DFT results

gas-phase dissociative electron attachment e⁻ + SiH3(nPr) → SiH3 + nPr⁻ by PBE0-D3(BJ)//ωB97X-D3(BJ) (remark: not checked against measurements) -> thermochemical threshold E_th(0 K) 3.63 eV
gas-phase dissociative electron attachment e⁻ + ZrH(NHMe)3 → ZrH(NHMe)2 + NHMe⁻ by B2GP-PLYP-D3(BJ)//ωB97X-D3(BJ) (remark: not checked against measurements) -> thermochemical threshold E_th(0 K) 3.82 eV
electron-impact fragmentation of NiCl₂(C₂H₄) gas into the cation NiCl(C₂H₄)⁺ and the atomic anion Cl⁻ by B2GP-PLYP-D3(BJ)//ωB97X-D3(BJ) (remark: not checked against measurements) -> thermochemical threshold E_th(0 K) 7.76 eV
gas-phase ion-pair formation e⁻ + Nb(NtBu)(NEt2)2 → Nb(NEt2)2⁺ (rearranged) + NtBu⁻ + e⁻ by ωB97M-V//ωB97X-D3(BJ) (remark: not checked against measurements) -> thermochemical threshold E_th(0 K) 10.54 eV